Calculated properties

| Crystal | Case | Method | Remark | Result |
|---|---|---|---|---|
| gas-phase dissociation BMe(NEt2)⁺ → B(NEt2)⁺ + CH3 | - | ωB97M-V//ωB97X-D3(BJ) | not checked against measurements | dissociation energy at 0 K 5.58 eV |
| pair of neutral As and Tl atoms in vacuum | spin treatment: unrestricted, state: lowest found | scalar-relativistic r2SCAN | - | ⟨S**2⟩ at r = 2.4 Å 2.01 |
| amorphous InGaZnO4 of low density (5.53 g/cm³) | H atom (of a hydroxyl; nearest O at 0.986 and 1.96 Å; its O has Ga at 1.94 Å (which has 4 O), Zn at 2.08 Å (4 O), Zn at 2.11 Å (4 O)) at interstitial H (charge +1; as a hydroxyl; nearest metals Zn at 2.5 Å, Ga at 2.5 Å, Zn at 2.5 Å, Ga at 2.7 Å and Zn at 3.0 Å) | LAK on r2SCAN geometries | such values missed their lab check, which had only other elements; a learned potential made the glass | ²H quadrupole coupling constant C_Q 0.234 MHz; η_Q 0.01 |
| 4H-carborundum | F_C–P_C, minimum-energy configuration at every charge state | r2SCAN | not checked against measurements | algebraically smallest eigenvalue of P_ij, the elastic dipole tensor, in the +1 charge state with E_F at the valence-band edge (positive if the crystal expands) 6.4 eV; middle eigenvalue of the elastic dipole tensor, charge state +1, E_F at the valence band maximum (positive for lattice expansion) 26.4 eV; largest principal elastic dipole component, q = +1, Fermi level referenced to and set at the VBM (positive sign for lattice dilation) 39.5 eV |